Calculated properties

PBEsol run on Sr2Pt2Sb3As in Amm2 (remark: doubtful: the cell and its end members may not have kept one structure) finished: E_mix (ref. SrPtAs2 and SrPtSb2, both Cmcm) = -4.537 meV per atom
GW (G0W0@r²SCAN) run on ordered In0.2Al0.2Ga0.6Sb in Cm (remark: doubtful) finished: 589 nm extinction coefficient = 0.477
LDA run on RhGaSe3 (rhodium gallium selenide), substitutional Sn impurity at the Ga site in a sheet, site fraction 1/4 (remark: doubtful: it includes the strain energy of another functional's geometry) finished: substitution energy = 0.6 eV
PBEsol run on Ni4ZnO5 in Immm (remark: not the ground state) finished: electronic density of states near the Fermi level (within about 0.2 eV) = 0.576 states/eV per atom, spin polarization near the Fermi level = -17.44 %, largest on-site spin moment = 1.391 Bohr magnetons
r2SCAN run on lithium niobite (LiNbO2), substitutional Ni impurity at the Li site, site fraction 1/8 finished: net spin magnetisation per cell = 0.999 Bohr magnetons, largest on-site spin moment = 1.102 Bohr magnetons
PBEsol run on TaFeAs (tantalum iron arsenide) in Pnma, substitutional Mo impurity at the Ta site, site fraction 1/8 finished: substitution energy = 0.8 eV
HSE06 run on In5Al intermetallic in Cmmm, neutral H at an interstitial site, supercell size: 36 atoms finished: electronic density of states near the Fermi level (within about 0.4 eV) = 0.387 states/eV per atom
PBEsol run on V3WRu2 intermetallic, (010) slab, approx. thickness: 13 Å, orientation: {110} (parent cubic basis), substitution: Co for outermost Ru finished: electronic density of states near the Fermi level (within about 0.2 eV) = 0.754 states/eV per atom